Task: estimate the MACE-MPA-0 (machine-learned potential) result for Mn2Pd3Ni in C2/m.
Answer: bulk modulus 135 GPa

Q: What does MACE-MPA-0 (machine-learned potential) give for Co4 Cu4 Ta1 Ti3 in #25?
A: The bulk modulus is 165 GPa.

Task: estimate the PET-MAD-S 1.6 (machine-learned potential) result for PtPd2Ga in Fmmm.
Answer: bulk modulus 167 GPa

Task: estimate the PET-OMat-S (machine-learned potential) result for Fe6AlSi in P4/mmm.
Answer: bulk modulus 150 GPa